DFT results

## LiInS2 (Pna21)
r2SCAN results
density: 3.37 g/cm^3
energy above the lowest-energy combination of other phases: -63 meV/atom
atomisation energy per atom: 3.61 eV per atom
measured: density = 3.54 g/cm³ (orthorhombic)

## Ti5TaCo4 (P4/mmm, #123)
r2SCAN results
density: 7.68 g/cm^3
energy above the lowest-energy combination of other phases: 17 meV/atom
atomisation energy per atom: 5.34 eV per atom
N(EF): 0.68 per eV per atom

## Li3Ba2NbN4 (C2/c, #15)
r²SCAN+rVV10 results
density: 4.86 g/cm^3
energy above the lowest-energy combination of other phases: 3 meV/atom
atomisation energy per atom: 4.56 eV per atom

## Ni3Se8 (R-3, #148)
r2SCAN results
density: 6.30 g/cm^3
energy above the lowest-energy combination of other phases: 31 meV/atom
atomisation energy per atom: 3.34 eV per atom
N(EF): 0.38 per eV per atom